Calculated properties

compound	space group	case	theory	vacuum work function [eV]	measured
CaCoNi₂Ga₄	R-3m	(11-20)-oriented surface, 4.0 Å slab	HSE12s	4.08	-
Zr4AuGe	P4/mcc	(101) surface, 8.4 Å film	HSE06	3.62	-
rhombohedral As	-	atomically thin sheet, layer count 4	HSE06+D3(BJ)	4.32	As (R-3m): work function 4.8 eV
Co₂AgAl	P-6m2	(11-20)-oriented surface, 8.0 Å slab	r2SCAN	4.18	-